First-principles data

Within rev-vdW-DF2, CH3CH(CH3)NCHCH3 surface species on a CoSi2(111) slab with silicon termination is found to have a shortest C–Si bond length between adsorbate and surface of 1.98 angstrom, a shortest N–Si bond length between adsorbate and surface of 1.86 angstrom, a shortest N–Co bond length between adsorbate and surface of 2.06 angstrom, a maximum C–C bond distance in the adsorbate of 1.53 angstrom and a longest carbon-nitrogen bond length in the adsorbate of 1.51 angstrom.
Within rev-vdW-DF2, atomic C adsorbed on Si-terminated tetragonal MoSi2(112) (remark: the surface itself rearranges) is found to have a shortest C–Si bond length between adsorbate and surface of 1.78 angstrom and a shortest C–Mo bond length between adsorbate and surface of 2.12 angstrom.